Computed values

Sn4S4SeTe3 in Pm was studied in optB88-vdW, where its density of states within about 0.4 eV of the Fermi level equals 0.275 states/eV per atom.